formula; case; functional; remark; result
amorphous Ga2O3; O atom (bonded to 3 Ga at 1.85 to 1.99 Å) (the higher in coupling of 2 such), defect-free, quenched sample 3; r2SCAN with semicore states; "such values missed their lab check; a learned potential made the glass"; nuclear quadrupole coupling constant C_Q of ¹⁷O 4.77 MHz
Ir(111)-(2×2) with 0.25 ML of O in fcc sites; "surface O atom (bonded to H and 2 Ir; donating an H bond to I; 0.5 Å above the adsorbate-free surface's top heavy atom) beside reacted HI (split into I (on Ir) and H (on O)), adsorbate coverage of 0.98 per nm²"; r2SCAN ΔSCF on r2SCAN+rVV10 geometries; "its lab check passed, but had no case like this; other products may be lower"; BE(O 1s) relative to the Fermi edge with single-line experimental calibration 530.62 eV
Ti-doped t-ZrO2 (P42/nmc, 12.5% Ti on cation sites); ε_xx = ε_yy = 0% referred to the polar phase's (111) plane, this phase's own lowest-energy orientation, one SQS realization, Zr28Ti4O64; GGA-PBEsol; "not checked against measurements; the tetragonal cell is distorted, and is tetragonal only on average"; "shortest lattice parameter of the pseudocubic cell 5.038 Å; intermediate pseudocubic lattice constant 5.048 Å; pseudocubic long-axis length 5.235 Å"
AlH3* → AlH2* + H* on Ni(111); -; rev-vdW-DF2; "this method missed its lab check; a reactant or product has no intact minimum; further bonds break past the saddle"; "forward barrier E_a,fwd, referenced to the adsorbed reactant 0.04 eV; TS energy vs. gas-phase reactant -2.45 eV"